Computed values

Co2 Cu1 Pd2 (space group I4mm)
functional: PBEsol
bulk modulus: 205 GPa

La4PtZn2Pd (space group Pmm2)
functional: PET-OMat-S (machine-learned potential)
bulk modulus: 53 GPa

Ag1 Ti1 Zn2 (space group Fm-3m)
functional: PBEsol
bulk modulus: 123 GPa

Hf1 In2 Zn12 Zr1 (space group I4/mmm), lattice fixed to that of HfZrPd12In2
functional: MACE-MPA-0 (machine-learned potential)
bulk modulus: 90 GPa